Computed values

GaSiO3 (space group C2/c)
functional: r2SCAN meta-GGA
calculated electronic band gap: 3.53 eV

Cu56Si8N (space group #216), NM calculation
functional: r2SCAN meta-GGA
average volume per atom: 11.5 Å³ per atom

Lu3Al5O12 (space group Ia-3d)
functional: HSE06 hybrid DFT
calculated direct band gap: 6.65 eV
volumetric mass density: 6.70 g/cm3
ΔE vs. competing phases: -27 meV per atom
experiment: optical gap = 7.5 eV (garnet, Ce3+-activated phosphor host), density = 6.73 g/cm³ (garnet, single crystal)

Mn15Ni16Pd (space group #225)
functional: r2SCAN meta-GGA
largest atom-resolved magnetic moment: 3.76 Bohr magnetons
magnetic polarization J: 2.11 T
magnitude of the spin polarisation of the Fermi-level density of states: 14 %
E(lowest non-FM order) − E(FM): 28 meV per magnetic atom

TiNb4In (space group #65)
functional: GGA-PBEsol
modulus of rigidity: 58 GPa
Young's modulus (Y): 155 GPa

Cr7Tc (space group #166)
functional: r2SCAN meta-GGA
modulus of rigidity: 122 GPa
Young's modulus (Y): 282 GPa

NdTa2N4 (space group #63)
functional: r2SCAN meta-GGA
remark: 4f levels left out
calculated electronic band gap: 0.00 eV

ThCu4Ag (space group #216)
functional: r2SCAN meta-GGA
modulus of rigidity: 45 GPa
Young's modulus (Y): 121 GPa

Nb5C4 (space group #87)
functional: r2SCAN meta-GGA
incompressibility: 253 GPa

calcioaravaipaite (Ca2PbAlF9)
functional: r2SCAN meta-GGA
incompressibility: 63 GPa

Nb2P4O15 (space group #4), (012) slab
functional: r2SCAN meta-GGA
remark: may be polar
surface energy σ: 0.82 J/m2

MgHgSn2P4 (space group #82), (100) slab
functional: band alignment in G0W0 (on r2SCAN's bands)
IP (G0W0): 6.22 eV
EA (G0W0, most stable surface): 4.84 eV

CuTaO3 (space group #12)
functional: GGA-PBEsol
average volume per atom: 13.8 Å³ per atom

SrFeIrO6 (space group #149)
functional: r2SCAN meta-GGA
equilibrium crystal shape (ECS) elongation: 1
flatness of the crystal's equilibrium form: 1.06
average surface energy γ_avg of the Wulff particle: 0.77 J/m2
5 nm particle formation energy: -1.501 eV per atom

V7Ge (space group #229)
functional: r2SCAN meta-GGA
modulus of rigidity: 72 GPa
Young's modulus (Y): 192 GPa

Lu8Y7CrO24 (space group #164)
functional: r2SCAN0
largest atom-resolved magnetic moment: 2.62 Bohr magnetons
magnetic polarization J: 0.06 T

YRh16Pt7 (space group #8)
functional: r2SCAN meta-GGA
magnetization M: 0.00 μB per atom

SrV2O6 (space group #62)
functional: HSE06 hybrid DFT
calculated electronic band gap: 4.33 eV

Nb3S2 (space group #139)
functional: DFT-LDA
magnetization M: 0.00 μB per atom

Y2NiAl4Ge2 (space group #139), (114) slab, NM calculation
functional: r2SCAN meta-GGA
work function φ: 4.23 eV

NiGa2O4 (space group #74), (001) slab
functional: r2SCAN+U
valence band maximum below the vacuum level: 8.09 eV

MgB9N (space group R-3m)
functional: r2SCAN meta-GGA
magnetization M: 0.00 μB per atom

BaCd(SeO3)2 (space group #62)
functional: r2SCAN meta-GGA
incompressibility: 54 GPa

AlB31N32 (space group #44)
functional: HSE06+D3
formation energy from the elements: -1.30 eV per atom